Computed values

| crystal | symmetry | theory | ρ [g/cm^3] | average distance from each atom to its closest neighbor [angstrom] | lattice constant a [angstrom] | c [angstrom] | Nb-site bond length averaged over the 4 nearest neighbours [angstrom] |
|---|---|---|---|---|---|---|---|
| tetragonal Hf$_{2}$ZrNbO$_{8}$ | No. 115 | DFT-PBEsol | 8.621 | 2.057 | 3.556 | 10.19 | 2.040 |